{"compound": "Si₂N₂O", "space_group": "#36", "system": "P dopant on a Si site, charge +1, C1 symmetry, atom: the defect's P, with 1 O and 3 N as neighbours", "method": "r2SCAN", "on-site force constant (stiffest axis, with all other atoms held) [eV/Å²]": 53.1, "on-site force constant (middle axis, with all other atoms held) [eV/Å²]": 49.5, "on-site force constant (softest axis, with all other atoms held) [eV/Å²]": 48.2}
{"compound": "the reaction CH3NC(CH3)NCH* + O* → CH3NC(CH3)NC* + OH* on Rh(111)", "method": "harmonic transition-state theory on rev-vdW-DF2", "remark": "this method missed its lab check on barriers", "log10 of the forward rate constant in s⁻¹ (200 °C, per site at unit coverages)": -1.0, "log10 of the forward rate constant in s⁻¹ (300 °C, per site at unit coverages)": 1.6, "log10 of the forward rate constant in s⁻¹ (400 °C, per site at unit coverages)": 3.4, "log10 of the backward rate constant in s⁻¹ (300 °C, per site at unit coverages)": 1.3}
{"compound": "amorphous SiO₂ with a free OH density of 1.4 nm⁻²", "system": "etch step (*O)2SiF2 + H2O(g) → (*O)SiF2(OH) + *OH (H2O breaking the Si-O back bond; once the site has reacted with 1 HF), Si site, starting coordination 2 F (1.58, 1.58 Å) + 2 O (1.59, 1.60 Å), rupture of the 1.60 Å bond, lateral cell area 1.45 nm²", "method": "HSE06-D3(BJ)//r2SCAN+rVV10", "remark": "r2SCAN+rVV10 missed its lab check on barriers; one patch of a glass that a learned potential made; one site of one small amorphous model; the surface is metastable, as it has a lower form", "activation barrier (from the adsorbed state) [eV]": 1.05, "transition-state energy (relative to the separated reactants) [eV]": 0.70, "reverse barrier [eV]": 0.76, "overall barrier (largest rise from any state to a later one) [eV]": 1.05}
{"compound": "adsorbate-free TiN(100)", "system": "ordered monolayer of the amine C12H27N (R-NH2 → RNH2*, R = dodecyl)", "method": "r2SCAN+rVV10 on rev-vdW-DF2 geometries", "remark": "this kind of calculation missed its lab check", "packing density with the lowest energy per molecule (out of 3.2, 3.74 and 4.48) [molecules/nm²]": 3.20}
{"compound": "gas-phase dissociation BCl(OEt)⁺ → BCl⁺ + OEt", "method": "ωB97M-V//ωB97X-D3(BJ)", "remark": "not checked against measurements; a structure keeps a stray imaginary mode", "dissociation energy at 0 K [eV]": 7.66}
{"compound": "clean C54-TiSi₂(001) slab", "system": "surface Ti atom (bonded to 8 Si, and to C and Co of the adsorbate; level with the adsorbate-free surface's top heavy atom) beside reacted CoCp(CO)2 (split into C5H5Co (on Si and Ti), CO (on Ti) and CO (on Si and Ti)), adsorption density 0.64 nm⁻²", "method": "r2SCAN+rVV10", "remark": "the thin slab distorts; the surface is metastable, as it has a lower form; other products may be lower", "shortest bond length Ti-Si [Å]": 2.56, "longest bond length Ti-Si [Å]": 2.83, "bond length Ti-C (to the adsorbate) [Å]": 2.09, "bond length Ti-Co (to the adsorbate) [Å]": 3.11}
{"compound": "interstitial fluorine in amorphous indium gallium zinc oxide (In:Ga:Zn = 1:1:2)", "system": "fluoride-type F with nearest neighbors Zn and In at 2.05 and 2.12 Å, defect in the -1 state", "method": "r2SCAN", "remark": "a learned potential made the glass", "highest harmonic wavenumber of the defect's atoms, with the host held [cm-1]": 427, "Bader charge of that F [e]": -0.81}
{"compound": "bond scission of adsorbed CF₃C(O)O that gives CF₂C(O)O* and F* on copper (111)", "method": "harmonic transition-state theory on r2SCAN+rVV10//rev-vdW-DF2", "remark": "the same calculation in rev-vdW-DF2 missed its lab check on barriers", "log10 of the forward rate constant in s⁻¹ (200 °C)": 0.3, "log10 of the forward rate constant in s⁻¹ (300 °C)": 2.5, "log10 of the forward rate constant in s⁻¹ (400 °C)": 4.2, "log10 of the backward rate constant in s⁻¹ (300 °C, per site at unit coverages)": 6.1}
{"compound": "aqueous conversion of [Zr(OH)4(H2O)2] (distorted octahedral, singlet) to [Zr(OH)4(H2O)3] (capped octahedral, singlet)", "system": "equation balanced using liquid H2O", "method": "LC-ωPBE-D3(BJ)/SMD//B3LYP-D4 with no outer waters", "remark": "not checked against measurements", "standard Gibbs energy change at 25 °C [kJ/mol]": 34.2}
{"compound": "isolated neutral V–Rh atom pair", "system": "state: lowest found, energy reference: free atoms", "method": "scalar-relativistic LDA", "remark": "not checked against measurements", "interaction energy (0.25 Å apart) [eV]": 10556.2, "interaction energy (0.3 Å apart) [eV]": 6918.8, "interaction energy (0.35 Å apart) [eV]": 4627.5, "interaction energy (0.4 Å apart) [eV]": 3227.7, "interaction energy (0.45 Å apart) [eV]": 2317.0, "interaction energy (0.5 Å apart) [eV]": 1702.6}
{"compound": "substitutional Sb on the W site in freestanding 2H-WS₂ monolayer", "method": "rev-vdW-DF2", "remark": "a lower bound, as the guest's own compounds aren't counted; not checked against measurements", "formation energy when neutral (W-rich, with Sb from solid Sb) [eV]": 5.74, "formation energy when neutral (S-rich, with Sb from solid Sb) [eV]": 3.25}
{"compound": "reaction AlH(Me-amd)* → Al(Me-amd)* + H* on Al-terminated RuAl(100)", "system": "Me-amd: N,N'-dimethylacetamidinate", "method": "harmonic transition-state theory on optB88-vdW//rev-vdW-DF2", "remark": "the same calculation in rev-vdW-DF2 missed its lab check on barriers", "log10 of the forward rate constant in s⁻¹ (200 °C)": 3.8, "log10 of the forward rate constant in s⁻¹ (300 °C)": 5.5, "log10 of the forward rate constant in s⁻¹ (400 °C)": 6.7, "log10 of the backward rate constant in s⁻¹ (300 °C, per site at unit coverages)": 8.3}
{"compound": "gas-phase reaction Sc(iBu)Cl2 → ScCl2 + iBu", "method": "ωB97M(2)//PBE0-D3(BJ)", "remark": "not checked against measurements", "bond dissociation enthalpy at 298 K [kJ/mol]": 291.5}
{"compound": "non-crystalline InGaZnO₄ formed by cooling at 270 kelvin per picosecond", "system": "Zn atom (bonded to 4 O; 3.96 Å from the defect) at an O vacancy holding two H (charge +2; as one H on metal and a hydroxyl; the missing O was bonded to 1 In, 1 Ga and 2 Zn; nearest metals Ga at 1.8 Å, In at 2.1 Å, Zn at 2.4 Å, Zn at 2.5 Å and In at 3.5 Å)", "method": "r2SCAN", "remark": "such values missed their lab check; a learned potential made the glass", "quadrupole coupling C_Q of ⁶⁷Zn [MHz]": 23.8, "field-gradient asymmetry η": 0.36}
{"compound": "Al(C₂H₅)₂F* dissociation into Al(C₂H₅)F* and C₂H₅* on the Al/Rh-terminated RhAl(110) surface", "method": "RPBE//rev-vdW-DF2", "activation barrier from the adsorbed reactant [eV]": 0.13, "energy of the transition state relative to the gas-phase reactant [eV]": -0.52}
{"compound": "amorphous Ta2O5 with 4.7 OH per nm²", "system": "reaction O-H* + Mo(NMe2)4 → O-Mo(NMe2)3* + HNMe2 (with further changes of bonds; Mo(NMe2)4 = tetrakis(dimethylamido)molybdenum), 1.27 nm² cell", "method": "r2SCAN+rVV10", "remark": "one patch of a glass that a learned potential made; the slab has a lower form", "Bader charge of the reacting O atom at the transition state [e]": -1.25, "Bader charge of the reacting H atom at the transition state [e]": 0.60, "Bader charge of the reacting Mo atom at the transition state [e]": 2.16, "Bader charge of the reacting N atom at the transition state [e]": -1.18}